DFT results

As measured, KTaO3 (Pm-3m) has a refractive index of 2.14 (single crystal, long-wavelength electronic limit n_inf, extrapolated). We ran r²SCAN with independent particles and HSE06's gap, at long wavelengths on KTO (Pm-3m) (r2SCAN-optimized structure) and found that its refractive index is 2.11 and its double refraction is 0.000.
When LiIO3 (P63) is measured, the refractive index is 1.86 (single crystal) and the size of the birefringence is 0.15 (α, single crystal, approximate, no - ne). When alpha-lithium iodate is calculated with LDA (remark: of the electrons alone, at long wavelengths), the refractive index is 2.09 and the double refraction is 0.128.
We ran r²SCAN+D3 on neodymium aluminate perovskite (R-3c) (remark: of the electrons alone, at long wavelengths) and found that its refractive index is 2.06 and its double refraction is 0.0271.
When strontium gallate (P2_1/c) is calculated with revPBE+D3 (remark: of the electrons alone, at long wavelengths), the refractive index is 1.84 and the double refraction is 0.0456.